Calculated properties

| Crystal | Symmetry | Case | Functional | Remark | Defect formation energy [eV] |
|---|---|---|---|---|---|
| manganese(II) metasilicate (MnSiO<sub>3</sub>) | P2<sub>1</sub>/c | neutral Mn-site vacancy, lattice site 4e, (x, y, z) = (0.25, 0.01, 0.48), at the Mn-rich chemical potential | r2SCAN+U | - | 4.0 |
| melilite-type Sr<sub>2</sub>ZnGe<sub>2</sub>OS<sub>6</sub> | - | neutral O-site vacancy, oxygen-rich environment | r2SCAN | - | 3.7 |
| TaPNCl<sub>7</sub> | P2<sub>1</sub>/c | neutral Ta-site vacancy, tantalum-rich environment | r2SCAN+rVV10 | - | 10.3 |
| tetragonal silver indium disulfide | - | neutral In-site vacancy, indium-rich environment | r2SCAN | - | 4.6 |
| lanthanum(III) molybdate (La<sub>2</sub>Mo<sub>3</sub>O<sub>12</sub>) | P-42<sub>1</sub>m | neutral O-site vacancy, Wyckoff site 8f, x = 0.01, y = 0.77, z = 0.7, O-rich chemical potential | r2SCAN | - | 5.1 |
| ditantalum boride (Ta<sub>2</sub>B) | I4/mcm | neutral Ta-site vacancy, tantalum-rich environment | r2SCAN | Another defect let the crystal relax to a form that is 9 meV per atom lower, so the crystal may be unstable, though in a metal so small a gain may come from the sampling of k-points | 4.1 |
| BaFe<sub>4</sub>O<sub>7</sub> | P6<sub>3</sub>/m | neutral O-site vacancy, Wyckoff position 2a at (0, 0, 0.25), O-rich limit | r2SCAN+U | - | 3.9 |
| ordered Sn<sub>0.25</sub>Ge<sub>0.75</sub>O<sub>2</sub> | Immm | neutral Ge-site vacancy, 2b site (0, 0.5, 0.5), under Ge-rich conditions | r2SCAN | - | 11.0 |
| In<sub>4</sub>GeS<sub>4</sub> | Pa-3 | neutral Ge-site vacancy, germanium-rich environment | r2SCAN | - | 3.0 |
| MnFe<sub>2</sub>Ge<sub>3</sub> | Cmmm | neutral Mn-site vacancy, manganese-rich environment | r2SCAN | - | 1.0 |
| Mg<sub>3</sub>Nb<sub>6</sub>O<sub>11</sub> | P-3m1 | neutral O-site vacancy, 2d (1/3, 2/3, z) with z = 0.81, O-rich chemical potentials | r2SCAN | - | 5.5 |
| Y<sub>2</sub>SiO<sub>4</sub>(CO<sub>3</sub>) | P-1 | neutral Y-site vacancy, Y-rich chemical potentials, position 2i, (x, y, z) = (0.24, 0.33, 0.31) | r2SCAN | - | 15.0 |
| cristobalite-type BPO4 | I-4 | neutral O vacancy, O-rich | r2SCAN | - | 4.8 |
| HgCrO4 | Cmcm | neutral Cr vacancy, Cr-rich | r2SCAN | - | 9.5 |
| ScFe<sub>6</sub>Sn<sub>6</sub> | P6/mmm | neutral Fe-site vacancy, iron-rich environment | r2SCAN | - | 0.6 |
| β-trilithium tantalate | - | neutral Li-site vacancy, Wyckoff site 8f, x = 0.19, y = 0.12, z = 0.89, Li-rich chemical potential | r2SCAN | - | 5.3 |
| SrPtSi | P2<sub>1</sub>3 | neutral Sr-site vacancy, strontium-rich environment | r2SCAN | - | 3.4 |
| orthorhombic SiSe2 | Ibam | neutral Si vacancy, Si-rich | r2SCAN+rVV10 | - | 3.6 |
| Ba<sub>5</sub>V<sub>5</sub>O<sub>14</sub> | C2/m | neutral O-site vacancy, O-rich chemical potentials, position 4i, (x, y, z) = (0.33, 0, 0.01) | r2SCAN+U | - | 5.2 |
| LaOS | Cmce | neutral La-site vacancy, lanthanum-rich environment | r2SCAN | - | 8.9 |
| Ag<sub>2</sub>Cr<sub>2</sub>TiSe<sub>6</sub> | P-31m | neutral Se-site vacancy, selenium-rich environment | r2SCAN | - | 2.4 |
| 3R-AgScO<sub>2</sub> | - | neutral O-site vacancy, oxygen-rich environment | r2SCAN | - | 4.8 |
| ZrCu<sub>4</sub>Ag | F-43m | neutral Cu-site vacancy, copper-rich environment | r2SCAN | - | 1.2 |
| GdCuO2 | P63/mmc | neutral O vacancy, O-rich | r2SCAN | - | 5.4 |
| Fe<sub>2</sub>AlGe | Fm-3m | neutral Ge-site vacancy, germanium-rich environment | r2SCAN | ends as Fe on Ge's site beside a vacancy of Fe | 0.0 |
| ScNiP | Pnma | neutral Sc vacancy, Sc-rich | r2SCAN | - | 3.6 |
| V3Sn | Pm-3n | neutral V vacancy, V-rich | r2SCAN | - | 1.9 |
| Cu3Nb2O8 | P-1 | neutral O vacancy, site 2i at 0.36 0.74 0.37, O-rich | r2SCAN | - | 2.8 |
| CaPd<sub>2</sub>Ge<sub>2</sub> | I4/mmm | neutral Pd-site vacancy, palladium-rich environment | r2SCAN | - | 1.5 |
| Ba<sub>2</sub>WO<sub>3</sub>F<sub>4</sub> | Cc | neutral O-site vacancy, Wyckoff position 4a at (0.37, 0.06, 0.79), O-rich limit | r2SCAN | - | 5.3 |
| S-phase MgCuAl<sub>2</sub> | - | neutral Al-site vacancy, aluminum-rich environment | r2SCAN | - | 1.6 |
| Ag$_2$GeS$_4$Zn | Pmn2$_1$, orthorhombic | neutral silver vacancy, Ag-rich | r2SCAN | - | 0.8 |